Simulation summary

We ran mBJ on Ga<sub>3</sub>AlIn<sub>2</sub>N<sub>6</sub> (No. 157) (uniaxial ε_[1-100] = +3%, ε<sub>⊥</sub> = 0) and found that its electron effective mass m* is 0.21 mₑ.

We ran LAK on AgLi3Se2 (R-3m) and found that its electron effective mass m* is 0.49 mₑ.

We ran PBE on PbMgSSe (No. 25) and found that its electron effective mass m* is 0.13 mₑ.

When ordered Zr<sub>0.25</sub>Ti<sub>0.75</sub>O<sub>2</sub> (No. 115) (biaxially strained by -1.2% in the (110) plane) is calculated with PBE, the electron effective mass m* is 0.68 mₑ.

We ran PBEsol on Ba<sub>2</sub>ZrSnO<sub>6</sub> (No. 123) (biaxially strained by -2.4% in the (001) plane) and found that its electron effective mass m* is 0.32 mₑ.

We ran PW91 on ordered Cs<sub>0.5</sub>Li<sub>1.5</sub>S (No. 164) ((0001) biaxial strain, ε<sub>∥</sub> = +2%, ε<sub>⊥</sub> = 0) and found that its electron effective mass m* is 0.45 mₑ.

We ran PBEsol on cesium strontium chloride (CsSrCl<sub>3</sub>) (No. 63) (biaxially strained by -0.75% in the (100) plane) (remark: doubtful) and found that its electron effective mass m* is 0.42 mₑ.

When ordered AlTe<sub>0.25</sub>Se<sub>0.25</sub>S<sub>0.5</sub> (No. 156) (at p = 1.5 GPa) is calculated with r2SCAN+D3(BJ) (remark: doubtful), the electron effective mass m* is 0.73 mₑ.

When CuNbO<sub>3</sub> (No. 167) is calculated with PBE, the electron effective mass m* is 0.52 mₑ.

We ran PBE on ordered Sn<sub>0.5</sub>Ge<sub>1.5</sub>SiN<sub>4</sub> (No. 6) and found that its electron effective mass m* is 0.29 mₑ.

When ordered GeS<sub>0.25</sub>Se<sub>0.5</sub>Te<sub>0.25</sub> (No. 6) (under uniaxial strain of +3% in the [001] direction) is calculated with PBEsol, the electron effective mass m* is 0.25 mₑ.

When rutile tin(IV) oxide (under uniaxial strain of -3% in the [001] direction) is calculated with PBEsol, the electron effective mass m* is 0.20 mₑ. Experimentally, unstrained SnO2 (P42/mnm) has an electron mass of 0.3 m_e (density-of-states).

When Al<sub>7</sub>P<sub>2</sub>As<sub>5</sub> (No. 160) is calculated with PBE, the electron effective mass m* is 0.33 mₑ.

We ran PBE on zirconium orthogermanate (ZrGeO<sub>4</sub>) (No. 115) and found that its electron effective mass m* is 0.25 mₑ.

We ran LDA on Li4AgF5 (R-3m) (+2% biaxial strain in the (0001) plane) and found that its electron effective mass m* is 1.60 mₑ.

When zinc germanium dinitride (ZnGeN<sub>2</sub>) (No. 14) is calculated with PBE, the electron effective mass m* is 0.17 mₑ.